First-principles data

We ran LAK on In2Ga2BN5 in I-4m2 and found that its direction-averaged hole mass m_h (harmonic mean) is 0.369 m₀.
When Ti4Pt4Sn3Si in P-43m, No. 215 is calculated with PBEsol, the isotropic aggregate V_P is 4.928 km s⁻¹, the S-wave velocity of the polycrystalline material is 2.529 km s⁻¹ and the Debye temperature from elastic constants is 317.8 K.
We ran r2SCAN on SiN2 in Pa-3 (-1.2% biaxial strain in the (001) plane) and found that its min. optical phonon freq. at Γ (imag. as negative) is 418.7 1/cm, its average high-frequency dielectric constant is 5.153 and its long-wavelength index of refraction (isotropic average) is 2.270.
We ran HSE06 on AlCu in P6/mmm, No. 191 (+2.4% uniaxial strain along [1-100], other dimensions held) (remark: doubtful: differences from other cells or methods may come from unequal k-meshes, smearings or other settings; without LO-TO splitting) and found that its top zone-centre optical mode is 335 1/cm.
When InCu2Sn4 in R-3m, No. 166 (+2% biaxial strain in the (11-20) plane) is calculated with PET-OMAD-S (machine-learned potential) (remark: without LO-TO splitting), the top zone-centre optical mode is 152 1/cm.
We ran r2SCAN on PtS (platinum(II) sulfide) in P4_2/m, No. 84 (-4.5% uniaxial strain along [110], other dimensions held) and found that its average nearest-neighbor distance ⟨d_NN⟩ is 2.293 angstrom, its shortest S–neighbor distance in the first coordination shell is 2.281 angstrom and its longest center-to-vertex distance in the S coordination polyhedron is 2.334 angstrom.
We ran PBEsol on LiScSe2 in P-3m1 and found that its E_form is -1.6 eV/atom.
We ran HSE06 on RbSrH2F in P4/mmm, No. 123 (on the lattice of RbCaH2F) and found that its computed energy band gap is 3.5 eV.
When VNb5N3 in Cm, No. 8 is calculated with optB88-vdW, the computed energy band gap is 0.0 eV.
We ran r²SCAN+rVV10 on In3Ga5P2As6 in R3m, No. 160 and found that its V/N is 24 Å3/atom.
When Ba3SrCu4Sb4 in C2/m, No. 12 is calculated with r²SCAN+SOC, the N(E) within ~0.4 eV of E_F is 0.176 states/eV per atom.
We ran LDA on NbPtZn in P-6m2, No. 187 (remark: without LO-TO splitting) and found that its top zone-centre optical mode is 255 1/cm.
When Mo5Cu in P4/mmm, No. 123 is calculated with HSE12s, the N(E) within ~0.2 eV of E_F is 0.608 states/eV per atom.
When LiCdCl3 in Pm-3m, No. 221 is calculated with PBEsol, the Hill shear modulus is 11.50 GPa, the Young's modulus (Voigt–Reuss–Hill average) is 31.20 GPa, the elastic constant C11 is 67.39 GPa, the elastic constant C12 is 20.43 GPa and the elastic constant C44 is 6.82 GPa.
When TiMn2O6 in P-31m is calculated with PBEsol (remark: not the ground state; without LO-TO splitting), the top zone-centre optical mode is 747 1/cm.
We ran PBEsol on gurimite (barium orthovanadate) (+1.5% uniaxial strain along [1-100]) and found that its strain energy E_s is 0.825 meV atom⁻¹ and its uniaxial stress (tension positive) is 1.133 GPa.